Calculated properties

Formula	Space group	System	Functional	Remark	Result
gas-phase ion-pair formation e⁻ + SiH2(thf) → SiH(thf)⁺ + H⁻ + e⁻	-	thf: tetrahydrofuran	PBE0-D3(BJ)//ωB97X-D3(BJ)	not checked against measurements	thermodynamic threshold energy at 0 K 8.34 eV
neutral La atom interacting with a neutral Os atom in vacuum	-	lowest electronic state found, head-on collision, by centre-of-mass energy	scalar-relativistic PBE0	not checked against measurements; lacks spin-orbit coupling, which matters here	r_min at 1 eV 1.736 Å; r_min at 3 eV 1.696 Å; r_min at 10 eV 1.601 Å; r_min at 30 eV 1.449 Å; r_min at 100 eV 1.230 Å; r_min at 300 eV 1.009 Å
intermediate of the gas-phase silylation RuCp2 + SiH4 → Ru(SiH3)Cp + CpH	-	singlet, whose only reacting bonds are the old Ru-C and the new Ru-Si	ωB97X-D3(BJ)	-	distance between the Ru and C atoms whose bond is broken in the reaction 2.13 Å; MBO of the Ru–C bond that breaks in the reaction 1.78; distance between the H and Si atoms whose bond is broken in the reaction 2.15 Å; MBO of the H–Si bond that breaks in the reaction 0.17; r(Ru–Si) for the bond made in the reaction 2.34 Å; MBO(Ru–Si) for the bond formed during the reaction 0.88
interstitial oxygen in amorphous InGaZnO4 quenched at 270 K/ps	-	-	HSE06	a learned potential made the glass; not checked against measurements, and a related check on crystals missed	standard deviation of the (0/-2) charge transition level over sites 0.15 eV; site-to-site spread (1σ) in the (0/-2) defect level position above E_v 0.19 eV
all-amorphous HfO2-on-In3GaZn2O8 stack	-	N on O's site with added H (charge +2; 1.6 Å into the amorphous In3GaZn2O8 from the interface; nearest its centre are H at 0.5 Å, N at 0.5 Å and O at 1.7 Å) in a stack	PBEsol on HSE06 geometries	atoms' shifts narrowly missed their lab check; one small model of the interface; includes a wider rearrangement of the stack; a lower structure may be missing	initial-state shift in the 1s binding energy of one oxygen atom caused by the defect centered 1.7 Å away 1.75 eV; initial-state shift in the 2p binding energy of one zinc atom caused by the defect centered 2.2 Å away 0.18 eV; initial-state shift in the 3d binding energy of one indium atom caused by the defect centered 2.3 Å away 0.29 eV; initial-state shift in the 1s binding energy of one oxygen atom caused by the defect centered 2.6 Å away 0.03 eV; initial-state shift in the 3d binding energy of one indium atom caused by the defect centered 2.6 Å away 0.47 eV; initial-state shift in the 1s binding energy of one oxygen atom caused by the defect centered 2.9 Å away 0.35 eV
the reaction SiH2I2* → SiHI2* + H* on Si-terminated CoSi2(111) precovered with 16.1 Si per nm²	-	1.12 nm² cell	r2SCAN+rVV10//rev-vdW-DF2	the same calculation in rev-vdW-DF2 missed its lab check on clean surfaces' barriers; the clean surface's value is doubtful; it binds differently on the clean surface	ΔE_TS relative to the clean surface (gas-phase reference for both) 0.20 eV
amorphous In-Ga-Zn oxide (In:Ga:Zn = 1:4:1)	-	O vacancy (charge +1; the missing O was bonded to 1 In, 2 Ga and 1 Zn; nearest metals In at 2.1 Å, Ga at 2.4 Å, Zn at 2.6 Å, Ga at 2.8 Å and Zn at 3.2 Å)	r2SCAN	not checked against measurements; a learned potential made the glass; this form is never the stable one in HSE06	root-mean-square width of the entire electron spin resonance spectrum arising from indium, gallium and hydrogen hyperfine interactions 374.1 mT; rms width of the whole ESR spectrum from In, Ga and H hyperfine coupling with the dominant nucleus omitted 20.0 mT; normalized participation ratio of the spin density (~170-atom cell) 0.039
rutile TiO2	-	Ti-site Cu (CuTi), charge +2, spin 5/2, about C1 symmetry, nucleus: Ti with 6 O at 1.82 to 2.13 Å, 3.19 Å from the atom with the most spin	HSE06	hardly checked against measurements for such a metal; a lower, rearranged state exists	⁴⁷Ti isotropic hyperfine coupling constant 1.54 MHz; ⁴⁷Ti anisotropic hyperfine coupling b (A∥ = a + 2b) -0.05 MHz
surface step TiF4* + SiI3* → TiF3* + SiFI3* on the silicon-terminated (111) face of C54 TiSi2	-	-	harmonic transition-state theory on RPBE//rev-vdW-DF2	DFT didn't follow the whole path; further bonds break past the saddle	base-10 logarithm of the per-site forward rate constant in s⁻¹ at 200 °C and unit coverages -4.9; base-10 logarithm of the per-site forward rate constant in s⁻¹ at 300 °C and unit coverages -2.0; base-10 logarithm of the per-site forward rate constant in s⁻¹ at 400 °C and unit coverages 0.0; log10 of the reverse rate constant in s⁻¹ at 300 °C, per site at unit coverages 5.4
t-ZrO2	-	Zr-site Pt (PtZr)	r2SCAN with HSE06 band edges	spin-orbit coupling matters here, and is left out; less sure for a partly filled d or f shell; the host's gap may be too narrow	transition level ε(3+/+) measured from the VBM 1.48 eV; transition level ε(3+/+) measured down from the CBM 4.23 eV; transition level ε(+/0) measured from the VBM 1.67 eV; transition level ε(+/0) measured down from the CBM 4.04 eV; transition level ε(0/2-) measured from the VBM 3.11 eV; transition level ε(0/2-) measured down from the CBM 2.60 eV
gas-phase reaction CrO2(NH2)2⁻ → CrO(NH2)2⁻ + O	-	-	ωB97M-V//ωB97X-D3(BJ)	not checked against measurements; unsure, as CCSD(T) disagrees; the double hybrid and the other functionals disagree	energy change on dissociation at 0 K 5.21 eV
rocksalt-structured Al0.75Sc0.25N with substitutional B at a cation fraction of 12.5%	-	stress-free, one quasi-random Al30Sc12B6N48 cell	HSE06 on r2SCAN+rVV10 geometries	this method missed its lab check	computed band gap E_g (counting any defect levels) 3.2 eV
V_O defect in the interface region of a-Al2O3 on a-SiO2	-	0.6 Å into the amorphous Al2O3 from interface 1, total charge +2, reaction: H in the O vacancy + H on a nearby anion → the vacancy + H2	HISS	one path at one site in one model; the H2 is bound to the site; not checked against measurements	forward activation energy 1.24 eV; reverse reaction barrier 0.24 eV; reaction energy (negative = exothermic) 1.00 eV
2H-MoS2	P63/mmc	F on S's site next to interstitial H, 2H polytype, at the measured lattice, charge 0, Cs symmetry, local vibrational mode: the 2nd highest of 3	HSE06	-	harm. freq. 831 cm-1
methylated amorphous SiO2 with 2.8 × 10¹⁴ Si-CH3/cm² and 1.4 × 10¹⁴ OH/cm² (SiOCH model)	-	bis(ethylcyclopentadienyl)ruthenium adsorbed on a full inhibitor layer of octylphosphonic acid (bound by OctPO3H2 + OH* → PC8H18O3* + H2O; 0.7 per nm²), 1.45 nm² cell	optB88-vdW//r2SCAN+rVV10	not checked against measurements; one patch of a glass that a learned potential made; the slab may have a lower form	molecular ΔE_ads (negative for binding) -1.20 eV
adsorbed CH3CH(CH2)NC(CH3)NC(CH2)CH2 on Cu(111)	-	-	rev-vdW-DF2	-	minimum adsorbate–surface C–Cu distance 2.04 Å; minimum adsorbate–surface N–Cu distance 1.95 Å; length of the longest C-C bond within the adsorbed species 1.53 Å; r_max(C–N), adsorbate-internal bonds 1.47 Å
dissociation of gas-phase WFCl⁺ into WCl⁺ and F	-	-	ωB97M-V//ωB97X-D3(BJ)	not checked against measurements	energy change on dissociation at 0 K 5.66 eV
reaction Co(iPr-amd)2* → Co(iPr-amd)* + iPr-amd* on Al/Co-terminated CoAl(110)	-	iPr-amd: N,N'-diisopropylacetamidinate	harmonic transition-state theory on rev-vdW-DF2	this method missed its lab check on barriers; the saddle has no imaginary mode on a rigid slab; the program warned about an electronic state; DFT didn't follow the whole path	reactive sticking coefficient at 300 °C (log10) 0.0
amorphous InGaZnO_x (In/Ga/Zn molar ratio 2/1/3)	-	metal with a share of the trapped electrons at interstitial H (charge -1; with two electrons trapped on metals)	HSE06 ΔSCF on r2SCAN geometries	not checked against measurements; a learned potential made the glass; without the cell's charged background, about 0.2 eV higher per unit of positive charge; some sites may ionize in a larger cell; most sites include a lasting rearrangement of the glass; most sites are probably less stable than at charge +1	average In 3d binding energy shift for 6 sites occupied by In, with respect to the In average in the defect-free film -0.31 eV; In 3d binding energy minus its mean value in the defect-free film (minimum over 6 In sites) -0.76 eV; XPS binding-energy shift of In 3d from the indium average in the defect-free film (highest value among 6 sites where the probed atom is In) 0.18 eV
intermetallic NiAl	Pm-3m, No. 221	randomly placed Ni vacancies, 6.1 per 100 lattice sites, or 12% of the Ni sites, atoms at rest, averaged over directions	r2SCAN + Kubo-Greenwood on PBEsol geometries	not checked against measurements	residual resistivity ρ_0 21.3 μΩ cm; residual resistivity per unit defect concentration 3.5 μΩ cm per % of sites
the reaction MoF6* → MoF5* + F* on Mo(110) precovered with 5.3 H per nm²	-	1.12 nm² cell	harmonic transition-state theory on RPBE//rev-vdW-DF2	DFT didn't follow the whole path; the saddle is mainly another motion than the bond's breaking; may be too fast, as any rise to the separated fragments isn't counted; further bonds break past the saddle	log₁₀ of the forward rate constant k_f (s⁻¹) at 200 °C 3.8; log₁₀ of the forward rate constant k_f (s⁻¹) at 300 °C 5.2; log₁₀ of the forward rate constant k_f (s⁻¹) at 400 °C 6.2
SiCl2F2(ads) → SiClF2(ads) + Cl(ads) on NiSi(111) with mixed Ni/Si termination	-	-	rev-vdW-DF2	this method missed its lab check	energy barrier for the surface reaction from the adsorbed initial state 0.60 eV; E_TS relative to the gas-phase reactant 0.26 eV
molybdenum nitride Mo2N	I41/amd, No. 141	N-site Ni (NiN)	optB86b-vdW on r2SCAN geometries	not checked against measurements; the host's order may not be its lowest; the perfect host can distort, which makes this less sure	dissolution energy of Ni with bulk Ni and N2 as reference states 3.95 eV
sinoite (Si2N2O)	-	B–P complex (BSi–PSi), charge 0, atom: B with 3 N at 1.48 to 1.49 Å, part of the defect	HSE06 ΔSCF on r2SCAN geometries	such values missed their lab check, which had only other elements	ΔE_B(B 1s) relative to B_Si (q = -1) 0.36 eV